First-principles data

| formula | symmetry | system | method | remark | result |
|---|---|---|---|---|---|
| CuTa4Te4Se4 | I-4m2, no. 119 | neutral V_Te, 26 atoms/cell | GGA-PBEsol | doubtful: the average over energy may be far from the value at the Fermi level itself, and can even change the other way | density of states within about 0.4 eV of the Fermi energy 0.459 states/eV per atom |
| beta′-molybdic oxide | P21/c, no. 14 | Au_Mo (6-fold site), on 1 of 8 sublattice sites | r²SCAN | - | a-axis lattice constant 7.346 Å; cell length b 7.373 Å; cell length c 10.36 Å; average nearest-neighbor distance at the 6-coordinate dopant site 1.983 Å; change in average atomic volume -3.955 % |
| stillwellite-type barium borophosphate | - | F_O (next to 1 B and 1 P), on 1 of 15 sublattice sites | HSE | - | computed largest gap near E_F 3.783 eV; computed E_gap (HOMO-LUMO) 2.814 eV; total spin magnetic moment of the cell 1 μB; largest single-site spin moment (m_max) 0.315 μB |
| SnAg2Se3 | Fdd2, no. 43 | - | r²SCAN | doubtful: the k-points may have missed a band edge, or a crossing of bands | computed E_gap (HOMO-LUMO) 0.035 eV |
| AlCuAuMn | F-43m, no. 216 | (110) surface, 6.5 Å thin film | r²SCAN | - | density of states within about 0.2 eV of the Fermi energy 0.380 states/eV per atom; largest single-site spin moment (m_max) 4.171 μB |
| Hf5Si3 | P-31m, no. 162 | - | HSE | - | density of states within about 0.4 eV of the Fermi energy 0.353 states/eV per atom |
| ZnCdMg2O4 | P4/mmm, no. 123 | neutral V_Mg (site 2 of 2), 32 atoms per supercell, pure elements as reference | MACE-MPA-0 (machine-learned potential) | - | E_f 5.45 eV |
| Cu2NiBa | R-3m, no. 166 | (11-20) surface, 8.3 Å thin film | BLYP | - | density of states within about 0.2 eV of the Fermi energy 0.597 states/eV per atom |
| Au5Hf3 | P4/mmm, no. 123 | - | MACE-MPA-0 (machine-learned potential) | - | volume per atom 18.8 A^3/atom |
| Ca3AsClBr2 | P4/mmm | Se substituting for As, 1 in 4 | r²SCAN | - | substitution energy -0.28 eV |
| CuAgScY | - | thin (110)-oriented layer, thickness ~10 Å, La replacing the outermost Y atoms | optB88-vdW | - | electron work function 3.12 eV |
| Ra2TeF2 | I4/mmm, no. 139 | (100) surface, 6.6 Å thin film | r²SCAN | - | average nearest-neighbor distance ⟨d_NN⟩ 2.794 Å; geometric slab thickness excluding atomic radii 4.434 Å; shortest interatomic distance d_min 2.523 Å |